With r2SCAN+rVV10, we obtain for BuSH adsorbed on amorphous SiO2 with 4.1 F per nm² (undissociated, 0.69 molecules/nm²) (remark: one small patch, and a learned potential made the glass; the surface is metastable, as it has a lower form) a closest nonbonded contact between adsorbate S and surface O of 3.12 Å.

With r2SCAN+rVV10, we obtain for thiophene adsorbed on bare α-MoO3(010) (undissociated, 0.77 molecules/nm²) (remark: the gap nearly closes, so it's sensitive to the cell and method) a closest nonbonded contact between adsorbate S and surface O of 3.11 Å.